According to r2SCAN+rVV10, Rb2LiBiCl6 in Fm-3m has a formation energy per atom of -1.88 eV/atom. According to r2SCAN+rVV10, LiBeInBr$_{4}$ in P2$_{1}$/m, no. 11 has a formation energy per atom of -1.17 eV/atom. According to r2SCAN meta-GGA, Fe$_{4}$Rh$_{4}$Ir$_{5}$ in I4/m, no. 87 has a formation energy per atom of -0.10 eV/atom. At the r2SCAN meta-GGA level, LaRh$_{3}$P$_{2}$ in C2/m, no. 12 shows a formation energy per atom of -1.13 eV/atom. According to r2SCAN+rVV10, Rb$_{2}$BaZn$_{2}$S$_{4}$ in C2/m, no. 12 has a formation energy per atom of -1.43 eV/atom. According to r2SCAN meta-GGA, Mg2PdGa2 in C2/m has a formation energy per atom of -0.41 eV/atom. At the r2SCAN+rVV10 level, Sc$_{4}$PBr$_{6}$ in Pbam, no. 55 shows a formation energy per atom of -1.85 eV/atom. According to r2SCAN+rVV10, C$_{7}$H$_{10}$N$_{2}$O$_{6}$ in P2$_{1}$, no. 4 has a formation energy per atom of -0.58 eV/atom. At the r2SCAN+U level, AgPbPuO$_{5}$ in C2/c, no. 15 shows a formation energy per atom of -1.65 eV/atom. According to r2SCAN meta-GGA, Cu5AuZn4 in P4/mmm has a formation energy per atom of -0.10 eV/atom. According to r2SCAN meta-GGA, Ho$_{6}$Ni$_{2}$Sn in Immm, no. 71 has a formation energy per atom of -0.45 eV/atom. According to r2SCAN meta-GGA, MnPd4Sn in C2/m has a formation energy per atom of -0.47 eV/atom. According to r2SCAN meta-GGA, Pd$_{2}$AgAu in Imma, no. 74 has a formation energy per atom of -0.10 eV/atom. According to r2SCAN meta-GGA, Eu$_{2}$ZnVO$_{2}$S$_{2}$ in P3m1, no. 156 has a formation energy per atom of -2.08 eV/atom. At the r2SCAN meta-GGA level, Tl3Sc2CrS6 in C2/m shows a formation energy per atom of -1.32 eV/atom. According to r2SCAN meta-GGA, LaNiZn$_{2}$Ga in P4/mmm, no. 123 has a formation energy per atom of -0.40 eV/atom. At the r2SCAN meta-GGA level, La$_{2}$Pt$_{8}$Si in Amm2, no. 38 shows a formation energy per atom of -1.03 eV/atom. According to r2SCAN meta-GGA, Rb3Ag2HAs4O14 in P-1 has a formation energy per atom of -1.34 eV/atom. According to r2SCAN meta-GGA, Na$_{2}$AsH in I4mm, no. 107 has a formation energy per atom of -0.44 eV/atom. According to r2SCAN+U, Mn$_{3}$Pa$_{2}$O$_{8}$ in C2/m, no. 12 has a formation energy per atom of -2.98 eV/atom. According to r2SCAN meta-GGA, Pd$_{2}$Pt$_{7}$GaSb$_{2}$ in Cmmm, no. 65 has a formation energy per atom of -0.29 eV/atom. At the r2SCAN meta-GGA level, MgPt4In3 in I4/mmm shows a formation energy per atom of -0.61 eV/atom. At the r2SCAN meta-GGA level, Ba$_{2}$Au$_{6}$Ga in P$\bar{3}$m1, no. 164 shows a formation energy per atom of -0.55 eV/atom. At the r2SCAN meta-GGA level, Na$_{2}$SrSnS$_{4}$ in R3c, no. 161 shows a formation energy per atom of -1.37 eV/atom. According to r2SCAN meta-GGA, V$_{5}$Mo$_{4}$Cr in P4/mmm, no. 123 has a formation energy per atom of -0.08 eV/atom. According to r2SCAN meta-GGA, Ca$_{5}$Pt$_{3}$ in P6$_{3}$/mcm, no. 193 has a formation energy per atom of -0.85 eV/atom. According to r2SCAN+U, CuMgAuO4 in Imma has a formation energy per atom of -1.07 eV/atom. According to r2SCAN+rVV10, C24H32O5 in P1 has a formation energy per atom of -0.21 eV/atom. At the r2SCAN meta-GGA level, YIr$_{2}$Al$_{2}$ in I4/mmm, no. 139 shows a formation energy per atom of -0.95 eV/atom. According to r2SCAN+rVV10, K$_{2}$In$_{2}$Te$_{3}$ in C2/m, no. 12 has a formation energy per atom of -0.88 eV/atom. According to r2SCAN meta-GGA, Zr$_{4}$Co$_{2}$N in Fd$\bar{3}$m, no. 227 has a formation energy per atom of -0.72 eV/atom. According to r2SCAN meta-GGA, Sr$_{5}$Zn$_{4}$ in C2/m, no. 12 has a formation energy per atom of -0.15 eV/atom.